cristobalite-type BPO4 (space group I-4) by derived from diffusion Monte Carlo on cohesion (with LDA's fixed nodes) and from the RPA on formation and cohesion (on r²SCAN's orbitals) -> RPA underestimation of the cohesive energy 0.38 eV/atom
monoclinic SrC2 by derived from diffusion Monte Carlo on cohesion (with LDA's fixed nodes) and from the RPA on formation and cohesion (on r²SCAN's orbitals) -> RPA underestimation of the cohesive energy 0.33 eV/atom
SrSb2B2O7 (space group R32) by derived from diffusion Monte Carlo on cohesion (with LDA's fixed nodes) and from the RPA on formation and cohesion (on r²SCAN's orbitals) -> RPA underestimation of the cohesive energy 0.23 eV/atom
Ca2(BO3)F (space group Pnma) by derived from diffusion Monte Carlo on cohesion (with LDA's fixed nodes) and from the RPA on formation and cohesion (on r²SCAN's orbitals) -> RPA underestimation of the cohesive energy 0.32 eV/atom